MgNiO2 [R-3m] (temperature: 300, mass of: Mg, mass: 58.7) was studied in Boltzmann equation in r2SCAN+U+rVV10, with Mg's mass set to 58.7 (remark: without scattering by spins), where its κ_l,avg (300 K, BTE, r2SCAN+U, mass of one element modified) equals 26.78 W m⁻¹ K⁻¹, its phonon thermal conductivity κ_ph in the best heat-conducting direction at 300 K with the mass of one atomic species altered (Boltzmann transport, r2SCAN with a Hubbard U correction) equals 28.73 W m⁻¹ K⁻¹, its κ_lat along the lowest-conductivity axis (T = 300 K, BTE, r²SCAN+U, mass of one atomic species changed) equals 25.80 W m⁻¹ K⁻¹, its κ_L,max/κ_L,min at 300 K with the mass of one element modified (r²SCAN+U, BTE) equals 1.11, its directionally averaged lattice thermal conductivity of the isotopically pure crystal at 300 K from the Boltzmann transport equation using r²SCAN+U, with an altered atomic mass for one element equals 28.03 W m⁻¹ K⁻¹ and its κ_L along a at 300 K (r2SCAN+U BTE, one element's mass changed) equals 25.80 W m⁻¹ K⁻¹.

Pt2NiMgO6 [R3, #146] (temperature: 300, mass of: Mg, mass: 58.7) was studied in Boltzmann equation in r2SCAN+U, with Mg's mass set to 58.7 (remark: without scattering by spins), where its κ_l,avg (300 K, BTE, r2SCAN+U, mass of one element modified) equals 20.04 W m⁻¹ K⁻¹, its phonon thermal conductivity κ_ph in the best heat-conducting direction at 300 K with the mass of one atomic species altered (Boltzmann transport, r2SCAN with a Hubbard U correction) equals 23.19 W m⁻¹ K⁻¹, its κ_lat along the lowest-conductivity axis (T = 300 K, BTE, r²SCAN+U, mass of one atomic species changed) equals 13.74 W m⁻¹ K⁻¹, its κ_L,max/κ_L,min at 300 K with the mass of one element modified (r²SCAN+U, BTE) equals 1.69, its directionally averaged lattice thermal conductivity of the isotopically pure crystal at 300 K from the Boltzmann transport equation using r²SCAN+U, with an altered atomic mass for one element equals 20.31 W m⁻¹ K⁻¹ and its κ_L along a at 300 K (r2SCAN+U BTE, one element's mass changed) equals 23.19 W m⁻¹ K⁻¹.

Within Boltzmann equation in r2SCAN+U, with Al's mass set to 52, AlCrB2O6 [R-3, #148] (temperature: 300, mass of: Al, mass: 52.0) (remark: without scattering by spins) is found to have a κ_l,avg (300 K, BTE, r2SCAN+U, mass of one element modified) of 34.58 W m⁻¹ K⁻¹, a phonon thermal conductivity κ_ph in the best heat-conducting direction at 300 K with the mass of one atomic species altered (Boltzmann transport, r2SCAN with a Hubbard U correction) of 36.13 W m⁻¹ K⁻¹, a κ_lat along the lowest-conductivity axis (T = 300 K, BTE, r²SCAN+U, mass of one atomic species changed) of 31.48 W m⁻¹ K⁻¹, a κ_L,max/κ_L,min at 300 K with the mass of one element modified (r²SCAN+U, BTE) of 1.15, a directionally averaged lattice thermal conductivity of the isotopically pure crystal at 300 K from the Boltzmann transport equation using r²SCAN+U, with an altered atomic mass for one element of 35.05 W m⁻¹ K⁻¹ and a κ_L along a at 300 K (r2SCAN+U BTE, one element's mass changed) of 36.13 W m⁻¹ K⁻¹.

Within Boltzmann equation in r2SCAN+U, with Al's mass set to 69.7, NiAl2O4 [Imma] (temperature: 300, mass of: Al, mass: 69.7) (remark: without scattering by spins) is found to have a κ_l,avg (300 K, BTE, r2SCAN+U, mass of one element modified) of 37.98 W m⁻¹ K⁻¹, a phonon thermal conductivity κ_ph in the best heat-conducting direction at 300 K with the mass of one atomic species altered (Boltzmann transport, r2SCAN with a Hubbard U correction) of 38.76 W m⁻¹ K⁻¹, a κ_lat along the lowest-conductivity axis (T = 300 K, BTE, r²SCAN+U, mass of one atomic species changed) of 36.63 W m⁻¹ K⁻¹, a κ_L,max/κ_L,min at 300 K with the mass of one element modified (r²SCAN+U, BTE) of 1.06, a directionally averaged lattice thermal conductivity of the isotopically pure crystal at 300 K from the Boltzmann transport equation using r²SCAN+U, with an altered atomic mass for one element of 38.31 W m⁻¹ K⁻¹ and a κ_L along a at 300 K (r2SCAN+U BTE, one element's mass changed) of 38.76 W m⁻¹ K⁻¹.

Co2BeO4 [Fd-3m, #227] (temperature: 300, mass of: Be, mass: 1.0) was studied in Boltzmann equation in r2SCAN+U, with Be's mass set to 1, where its κ_l,avg (300 K, BTE, r2SCAN+U, mass of one element modified) equals 170.12 W m⁻¹ K⁻¹, its phonon thermal conductivity κ_ph in the best heat-conducting direction at 300 K with the mass of one atomic species altered (Boltzmann transport, r2SCAN with a Hubbard U correction) equals 170.12 W m⁻¹ K⁻¹, its κ_lat along the lowest-conductivity axis (T = 300 K, BTE, r²SCAN+U, mass of one atomic species changed) equals 170.12 W m⁻¹ K⁻¹, its κ_L,max/κ_L,min at 300 K with the mass of one element modified (r²SCAN+U, BTE) equals 1.00, its directionally averaged lattice thermal conductivity of the isotopically pure crystal at 300 K from the Boltzmann transport equation using r²SCAN+U, with an altered atomic mass for one element equals 170.53 W m⁻¹ K⁻¹ and its mean relative phonon linewidth at 300 K (BTE, r2SCAN+U, one element's mass changed) equals 0.12 %.

TaCuO3 [C2/m, #12] (temperature: 300, mass of: Cu, mass: 300.0) was studied in Boltzmann equation in r2SCAN+U, with Cu's mass set to 300, where its κ_l,avg (300 K, BTE, r2SCAN+U, mass of one element modified) equals 2.55 W m⁻¹ K⁻¹, its phonon thermal conductivity κ_ph in the best heat-conducting direction at 300 K with the mass of one atomic species altered (Boltzmann transport, r2SCAN with a Hubbard U correction) equals 4.17 W m⁻¹ K⁻¹, its κ_lat along the lowest-conductivity axis (T = 300 K, BTE, r²SCAN+U, mass of one atomic species changed) equals 1.65 W m⁻¹ K⁻¹, its κ_L,max/κ_L,min at 300 K with the mass of one element modified (r²SCAN+U, BTE) equals 2.53, its directionally averaged lattice thermal conductivity of the isotopically pure crystal at 300 K from the Boltzmann transport equation using r²SCAN+U, with an altered atomic mass for one element equals 2.57 W m⁻¹ K⁻¹ and its mean relative phonon linewidth at 300 K (BTE, r2SCAN+U, one element's mass changed) equals 3.93 %.

PtNiCdO4 [P4_122, #91] (temperature: 300, grain: 50, mass of: Pt, mass: 58.7) was studied in Boltzmann equation in r2SCAN+U, with Pt's mass set to 58.7 (remark: without scattering by spins), where its κ_l,avg (300 K, BTE, r2SCAN+U, mass of one element modified) equals 12.40 W m⁻¹ K⁻¹, its phonon thermal conductivity κ_ph in the best heat-conducting direction at 300 K with the mass of one atomic species altered (Boltzmann transport, r2SCAN with a Hubbard U correction) equals 13.56 W m⁻¹ K⁻¹, its κ_lat along the lowest-conductivity axis (T = 300 K, BTE, r²SCAN+U, mass of one atomic species changed) equals 11.81 W m⁻¹ K⁻¹, its κ_L,max/κ_L,min at 300 K with the mass of one element modified (r²SCAN+U, BTE) equals 1.15, its directionally averaged lattice thermal conductivity of the isotopically pure crystal at 300 K from the Boltzmann transport equation using r²SCAN+U, with an altered atomic mass for one element equals 12.62 W m⁻¹ K⁻¹ and its κ_L along a at 300 K (r2SCAN+U BTE, one element's mass changed) equals 11.81 W m⁻¹ K⁻¹.

normal spinel magnesium orthotitanate (temperature: 300, mass of: Mg, mass: 65.4) was studied in Boltzmann equation in r2SCAN+U, with Mg's mass set to 65.4, where its κ_l,avg (300 K, BTE, r2SCAN+U, mass of one element modified) equals 19.56 W m⁻¹ K⁻¹, its phonon thermal conductivity κ_ph in the best heat-conducting direction at 300 K with the mass of one atomic species altered (Boltzmann transport, r2SCAN with a Hubbard U correction) equals 19.56 W m⁻¹ K⁻¹, its κ_lat along the lowest-conductivity axis (T = 300 K, BTE, r²SCAN+U, mass of one atomic species changed) equals 19.56 W m⁻¹ K⁻¹, its κ_L,max/κ_L,min at 300 K with the mass of one element modified (r²SCAN+U, BTE) equals 1.00, its directionally averaged lattice thermal conductivity of the isotopically pure crystal at 300 K from the Boltzmann transport equation using r²SCAN+U, with an altered atomic mass for one element equals 20.02 W m⁻¹ K⁻¹ and its mean relative phonon linewidth at 300 K (BTE, r2SCAN+U, one element's mass changed) equals 1.35 %.

Rb2MgMnF6 [Fm-3m] (temperature: 300, mass of: Rb, mass: 39.1) was studied in Boltzmann equation in r2SCAN+U, with Rb's mass set to 39.1 (remark: without scattering by spins), where its κ_l,avg (300 K, BTE, r2SCAN+U, mass of one element modified) equals 4.62 W m⁻¹ K⁻¹, its phonon thermal conductivity κ_ph in the best heat-conducting direction at 300 K with the mass of one atomic species altered (Boltzmann transport, r2SCAN with a Hubbard U correction) equals 4.62 W m⁻¹ K⁻¹, its κ_lat along the lowest-conductivity axis (T = 300 K, BTE, r²SCAN+U, mass of one atomic species changed) equals 4.62 W m⁻¹ K⁻¹, its κ_L,max/κ_L,min at 300 K with the mass of one element modified (r²SCAN+U, BTE) equals 1.00, its directionally averaged lattice thermal conductivity of the isotopically pure crystal at 300 K from the Boltzmann transport equation using r²SCAN+U, with an altered atomic mass for one element equals 4.64 W m⁻¹ K⁻¹ and its κ_L along a at 300 K (r2SCAN+U BTE, one element's mass changed) equals 4.62 W m⁻¹ K⁻¹.

Ni2GeO4 (nickel germanate) [Fd-3m, #227] (temperature: 300, mass of: Ge, mass: 28.1) was studied in Boltzmann equation in r2SCAN+U+rVV10, with Ge's mass set to 28.1 (remark: without scattering by spins), where its κ_l,avg (300 K, BTE, r2SCAN+U, mass of one element modified) equals 36.47 W m⁻¹ K⁻¹, its phonon thermal conductivity κ_ph in the best heat-conducting direction at 300 K with the mass of one atomic species altered (Boltzmann transport, r2SCAN with a Hubbard U correction) equals 36.47 W m⁻¹ K⁻¹, its κ_lat along the lowest-conductivity axis (T = 300 K, BTE, r²SCAN+U, mass of one atomic species changed) equals 36.47 W m⁻¹ K⁻¹, its κ_L,max/κ_L,min at 300 K with the mass of one element modified (r²SCAN+U, BTE) equals 1.00, its directionally averaged lattice thermal conductivity of the isotopically pure crystal at 300 K from the Boltzmann transport equation using r²SCAN+U, with an altered atomic mass for one element equals 37.60 W m⁻¹ K⁻¹ and its κ_L along a at 300 K (r2SCAN+U BTE, one element's mass changed) equals 36.47 W m⁻¹ K⁻¹.

KCuO2 [Cmcm] (temperature: 300, mass of: K, mass: 23.0) was studied in Boltzmann equation in r2SCAN+U, with K's mass set to 23, where its κ_l,avg (300 K, BTE, r2SCAN+U, mass of one element modified) equals 6.98 W m⁻¹ K⁻¹, its phonon thermal conductivity κ_ph in the best heat-conducting direction at 300 K with the mass of one atomic species altered (Boltzmann transport, r2SCAN with a Hubbard U correction) equals 15.14 W m⁻¹ K⁻¹, its κ_lat along the lowest-conductivity axis (T = 300 K, BTE, r²SCAN+U, mass of one atomic species changed) equals 2.26 W m⁻¹ K⁻¹, its κ_L,max/κ_L,min at 300 K with the mass of one element modified (r²SCAN+U, BTE) equals 6.71, its directionally averaged lattice thermal conductivity of the isotopically pure crystal at 300 K from the Boltzmann transport equation using r²SCAN+U, with an altered atomic mass for one element equals 7.05 W m⁻¹ K⁻¹ and its mean relative phonon linewidth at 300 K (BTE, r2SCAN+U, one element's mass changed) equals 2.43 %.

Within Boltzmann equation in r2SCAN+U, with Al's mass set to 52, AlCrO4H2 [Pm, #6] (temperature: 300, grain: 20, mass of: Al, mass: 52.0) (remark: without scattering by spins) is found to have a κ_l,avg (300 K, BTE, r2SCAN+U, mass of one element modified) of 28.03 W m⁻¹ K⁻¹, a phonon thermal conductivity κ_ph in the best heat-conducting direction at 300 K with the mass of one atomic species altered (Boltzmann transport, r2SCAN with a Hubbard U correction) of 33.50 W m⁻¹ K⁻¹, a κ_lat along the lowest-conductivity axis (T = 300 K, BTE, r²SCAN+U, mass of one atomic species changed) of 23.19 W m⁻¹ K⁻¹, a κ_L,max/κ_L,min at 300 K with the mass of one element modified (r²SCAN+U, BTE) of 1.44, a directionally averaged lattice thermal conductivity of the isotopically pure crystal at 300 K from the Boltzmann transport equation using r²SCAN+U, with an altered atomic mass for one element of 28.17 W m⁻¹ K⁻¹ and a κ_L along a at 300 K (r2SCAN+U BTE, one element's mass changed) of 27.35 W m⁻¹ K⁻¹.

NaCuO2 (sodium cuprate(III)) [Cmcm, #63] (temperature: 300, mass of: Na, mass: 7.0) was studied in Boltzmann equation in r2SCAN+U, with Na's mass set to 7, where its κ_l,avg (300 K, BTE, r2SCAN+U, mass of one element modified) equals 13.83 W m⁻¹ K⁻¹, its phonon thermal conductivity κ_ph in the best heat-conducting direction at 300 K with the mass of one atomic species altered (Boltzmann transport, r2SCAN with a Hubbard U correction) equals 29.59 W m⁻¹ K⁻¹, its κ_lat along the lowest-conductivity axis (T = 300 K, BTE, r²SCAN+U, mass of one atomic species changed) equals 5.33 W m⁻¹ K⁻¹, its κ_L,max/κ_L,min at 300 K with the mass of one element modified (r²SCAN+U, BTE) equals 5.55, its directionally averaged lattice thermal conductivity of the isotopically pure crystal at 300 K from the Boltzmann transport equation using r²SCAN+U, with an altered atomic mass for one element equals 13.96 W m⁻¹ K⁻¹ and its mean relative phonon linewidth at 300 K (BTE, r2SCAN+U, one element's mass changed) equals 3.40 %.

NiGe(BO3)2 [R-3] (temperature: 300, mass of: Ge, mass: 118.7) was studied in Boltzmann equation in r2SCAN+U, with Ge's mass set to 118.7 (remark: without scattering by spins), where its κ_l,avg (300 K, BTE, r2SCAN+U, mass of one element modified) equals 19.17 W m⁻¹ K⁻¹, its phonon thermal conductivity κ_ph in the best heat-conducting direction at 300 K with the mass of one atomic species altered (Boltzmann transport, r2SCAN with a Hubbard U correction) equals 21.20 W m⁻¹ K⁻¹, its κ_lat along the lowest-conductivity axis (T = 300 K, BTE, r²SCAN+U, mass of one atomic species changed) equals 15.09 W m⁻¹ K⁻¹, its κ_L,max/κ_L,min at 300 K with the mass of one element modified (r²SCAN+U, BTE) equals 1.41, its directionally averaged lattice thermal conductivity of the isotopically pure crystal at 300 K from the Boltzmann transport equation using r²SCAN+U, with an altered atomic mass for one element equals 20.29 W m⁻¹ K⁻¹ and its κ_L along a at 300 K (r2SCAN+U BTE, one element's mass changed) equals 21.20 W m⁻¹ K⁻¹.

V3MnCl8 [P-3m1, #164] (temperature: 300, mass of: V, mass: 20.0) was studied in Boltzmann equation in r2SCAN+U+rVV10, with V's mass set to 20 (remark: without scattering by spins), where its κ_l,avg (300 K, BTE, r2SCAN+U, mass of one element modified) equals 10.58 W m⁻¹ K⁻¹, its phonon thermal conductivity κ_ph in the best heat-conducting direction at 300 K with the mass of one atomic species altered (Boltzmann transport, r2SCAN with a Hubbard U correction) equals 15.57 W m⁻¹ K⁻¹, its κ_lat along the lowest-conductivity axis (T = 300 K, BTE, r²SCAN+U, mass of one atomic species changed) equals 0.62 W m⁻¹ K⁻¹, its κ_L,max/κ_L,min at 300 K with the mass of one element modified (r²SCAN+U, BTE) equals 25.29, its directionally averaged lattice thermal conductivity of the isotopically pure crystal at 300 K from the Boltzmann transport equation using r²SCAN+U, with an altered atomic mass for one element equals 11.02 W m⁻¹ K⁻¹ and its κ_L along a at 300 K (r2SCAN+U BTE, one element's mass changed) equals 15.57 W m⁻¹ K⁻¹.

Within Boltzmann equation in r2SCAN+U, with Ga's mass set to 114.8, GaIn2Cu3O6 [P6_3/mcm, #193] (temperature: 300, grain: 50, mass of: Ga, mass: 114.8) is found to have a κ_l,avg (300 K, BTE, r2SCAN+U, mass of one element modified) of 16.01 W m⁻¹ K⁻¹, a phonon thermal conductivity κ_ph in the best heat-conducting direction at 300 K with the mass of one atomic species altered (Boltzmann transport, r2SCAN with a Hubbard U correction) of 16.71 W m⁻¹ K⁻¹, a κ_lat along the lowest-conductivity axis (T = 300 K, BTE, r²SCAN+U, mass of one atomic species changed) of 14.60 W m⁻¹ K⁻¹, a κ_L,max/κ_L,min at 300 K with the mass of one element modified (r²SCAN+U, BTE) of 1.14, a directionally averaged lattice thermal conductivity of the isotopically pure crystal at 300 K from the Boltzmann transport equation using r²SCAN+U, with an altered atomic mass for one element of 16.23 W m⁻¹ K⁻¹ and a mean relative phonon linewidth at 300 K (BTE, r2SCAN+U, one element's mass changed) of 1.46 %.

MgNiO3 [R-3] (temperature: 300, mass of: Ni, mass: 24.3) was studied in Boltzmann equation in r2SCAN+U, with Ni's mass set to 24.3, where its κ_l,avg (300 K, BTE, r2SCAN+U, mass of one element modified) equals 24.21 W m⁻¹ K⁻¹, its phonon thermal conductivity κ_ph in the best heat-conducting direction at 300 K with the mass of one atomic species altered (Boltzmann transport, r2SCAN with a Hubbard U correction) equals 26.10 W m⁻¹ K⁻¹, its κ_lat along the lowest-conductivity axis (T = 300 K, BTE, r²SCAN+U, mass of one atomic species changed) equals 20.43 W m⁻¹ K⁻¹, its κ_L,max/κ_L,min at 300 K with the mass of one element modified (r²SCAN+U, BTE) equals 1.28, its directionally averaged lattice thermal conductivity of the isotopically pure crystal at 300 K from the Boltzmann transport equation using r²SCAN+U, with an altered atomic mass for one element equals 24.81 W m⁻¹ K⁻¹ and its mean relative phonon linewidth at 300 K (BTE, r2SCAN+U, one element's mass changed) equals 0.69 %.

Within Boltzmann equation in r2SCAN+U, with V's mass set to 112.4, Fe2VF6 [P42/mnm] (temperature: 300, grain: 50, mass of: V, mass: 112.4) (remark: without scattering by spins) is found to have a κ_l,avg (300 K, BTE, r2SCAN+U, mass of one element modified) of 7.54 W m⁻¹ K⁻¹, a phonon thermal conductivity κ_ph in the best heat-conducting direction at 300 K with the mass of one atomic species altered (Boltzmann transport, r2SCAN with a Hubbard U correction) of 8.72 W m⁻¹ K⁻¹, a κ_lat along the lowest-conductivity axis (T = 300 K, BTE, r²SCAN+U, mass of one atomic species changed) of 6.95 W m⁻¹ K⁻¹, a κ_L,max/κ_L,min at 300 K with the mass of one element modified (r²SCAN+U, BTE) of 1.25, a directionally averaged lattice thermal conductivity of the isotopically pure crystal at 300 K from the Boltzmann transport equation using r²SCAN+U, with an altered atomic mass for one element of 7.56 W m⁻¹ K⁻¹ and a κ_L along a at 300 K (r2SCAN+U BTE, one element's mass changed) of 6.95 W m⁻¹ K⁻¹.

3R-copper gallium oxide (temperature: 300, mass of: Ga, mass: 27.0) was studied in Boltzmann equation in r2SCAN+U, with Ga's mass set to 27, where its κ_l,avg (300 K, BTE, r2SCAN+U, mass of one element modified) equals 36.43 W m⁻¹ K⁻¹, its phonon thermal conductivity κ_ph in the best heat-conducting direction at 300 K with the mass of one atomic species altered (Boltzmann transport, r2SCAN with a Hubbard U correction) equals 45.78 W m⁻¹ K⁻¹, its κ_lat along the lowest-conductivity axis (T = 300 K, BTE, r²SCAN+U, mass of one atomic species changed) equals 31.76 W m⁻¹ K⁻¹, its κ_L,max/κ_L,min at 300 K with the mass of one element modified (r²SCAN+U, BTE) equals 1.44, its directionally averaged lattice thermal conductivity of the isotopically pure crystal at 300 K from the Boltzmann transport equation using r²SCAN+U, with an altered atomic mass for one element equals 37.08 W m⁻¹ K⁻¹ and its mean relative phonon linewidth at 300 K (BTE, r2SCAN+U, one element's mass changed) equals 1.96 %.

delafossite copper scandium oxide [R-3m, #166] (temperature: 300, mass of: Cu, mass: 10.0) was studied in Boltzmann equation in r2SCAN+U, with Cu's mass set to 10, where its κ_l,avg (300 K, BTE, r2SCAN+U, mass of one element modified) equals 30.16 W m⁻¹ K⁻¹, its phonon thermal conductivity κ_ph in the best heat-conducting direction at 300 K with the mass of one atomic species altered (Boltzmann transport, r2SCAN with a Hubbard U correction) equals 35.15 W m⁻¹ K⁻¹, its κ_lat along the lowest-conductivity axis (T = 300 K, BTE, r²SCAN+U, mass of one atomic species changed) equals 27.67 W m⁻¹ K⁻¹, its κ_L,max/κ_L,min at 300 K with the mass of one element modified (r²SCAN+U, BTE) equals 1.27, its directionally averaged lattice thermal conductivity of the isotopically pure crystal at 300 K from the Boltzmann transport equation using r²SCAN+U, with an altered atomic mass for one element equals 30.24 W m⁻¹ K⁻¹ and its mean relative phonon linewidth at 300 K (BTE, r2SCAN+U, one element's mass changed) equals 1.24 %.

CoGa(BO3)2 [R-3] (temperature: 300, mass of: Ga, mass: 27.0) was studied in Boltzmann equation in r2SCAN+U, with Ga's mass set to 27, where its κ_l,avg (300 K, BTE, r2SCAN+U, mass of one element modified) equals 37.83 W m⁻¹ K⁻¹, its phonon thermal conductivity κ_ph in the best heat-conducting direction at 300 K with the mass of one atomic species altered (Boltzmann transport, r2SCAN with a Hubbard U correction) equals 40.40 W m⁻¹ K⁻¹, its κ_lat along the lowest-conductivity axis (T = 300 K, BTE, r²SCAN+U, mass of one atomic species changed) equals 32.69 W m⁻¹ K⁻¹, its κ_L,max/κ_L,min at 300 K with the mass of one element modified (r²SCAN+U, BTE) equals 1.24, its directionally averaged lattice thermal conductivity of the isotopically pure crystal at 300 K from the Boltzmann transport equation using r²SCAN+U, with an altered atomic mass for one element equals 38.34 W m⁻¹ K⁻¹ and its mean relative phonon linewidth at 300 K (BTE, r2SCAN+U, one element's mass changed) equals 0.63 %.

Within Boltzmann equation in r2SCAN+U, with Mn's mass set to 24.3, VMnSiO4 [Imma, #74] (temperature: 300, mass of: Mn, mass: 24.3) (remark: without scattering by spins) is found to have a κ_l,avg (300 K, BTE, r2SCAN+U, mass of one element modified) of 18.87 W m⁻¹ K⁻¹, a phonon thermal conductivity κ_ph in the best heat-conducting direction at 300 K with the mass of one atomic species altered (Boltzmann transport, r2SCAN with a Hubbard U correction) of 19.79 W m⁻¹ K⁻¹, a κ_lat along the lowest-conductivity axis (T = 300 K, BTE, r²SCAN+U, mass of one atomic species changed) of 17.18 W m⁻¹ K⁻¹, a κ_L,max/κ_L,min at 300 K with the mass of one element modified (r²SCAN+U, BTE) of 1.15, a directionally averaged lattice thermal conductivity of the isotopically pure crystal at 300 K from the Boltzmann transport equation using r²SCAN+U, with an altered atomic mass for one element of 18.90 W m⁻¹ K⁻¹ and a κ_L along a at 300 K (r2SCAN+U BTE, one element's mass changed) of 19.63 W m⁻¹ K⁻¹.

Ta3MgCu4O12 [R3, #146] (temperature: 300, mass of: Mg, mass: 65.4) was studied in Boltzmann equation in r2SCAN+U, with Mg's mass set to 65.4 (remark: without scattering by spins), where its κ_l,avg (300 K, BTE, r2SCAN+U, mass of one element modified) equals 4.51 W m⁻¹ K⁻¹, its phonon thermal conductivity κ_ph in the best heat-conducting direction at 300 K with the mass of one atomic species altered (Boltzmann transport, r2SCAN with a Hubbard U correction) equals 4.65 W m⁻¹ K⁻¹, its κ_lat along the lowest-conductivity axis (T = 300 K, BTE, r²SCAN+U, mass of one atomic species changed) equals 4.45 W m⁻¹ K⁻¹, its κ_L,max/κ_L,min at 300 K with the mass of one element modified (r²SCAN+U, BTE) equals 1.04, its directionally averaged lattice thermal conductivity of the isotopically pure crystal at 300 K from the Boltzmann transport equation using r²SCAN+U, with an altered atomic mass for one element equals 4.54 W m⁻¹ K⁻¹ and its κ_L along a at 300 K (r2SCAN+U BTE, one element's mass changed) equals 4.45 W m⁻¹ K⁻¹.

Bi3Ni2MnO15P3 [P-1, #2] (temperature: 300, mass of: Bi, mass: 55.0) was studied in Boltzmann equation in r2SCAN+U, with Bi's mass set to 55 (remark: without scattering by spins), where its κ_l,avg (300 K, BTE, r2SCAN+U, mass of one element modified) equals 3.62 W m⁻¹ K⁻¹, its phonon thermal conductivity κ_ph in the best heat-conducting direction at 300 K with the mass of one atomic species altered (Boltzmann transport, r2SCAN with a Hubbard U correction) equals 4.13 W m⁻¹ K⁻¹, its κ_lat along the lowest-conductivity axis (T = 300 K, BTE, r²SCAN+U, mass of one atomic species changed) equals 2.81 W m⁻¹ K⁻¹, its κ_L,max/κ_L,min at 300 K with the mass of one element modified (r²SCAN+U, BTE) equals 1.47, its directionally averaged lattice thermal conductivity of the isotopically pure crystal at 300 K from the Boltzmann transport equation using r²SCAN+U, with an altered atomic mass for one element equals 3.63 W m⁻¹ K⁻¹ and its κ_L along a at 300 K (r2SCAN+U BTE, one element's mass changed) equals 3.30 W m⁻¹ K⁻¹.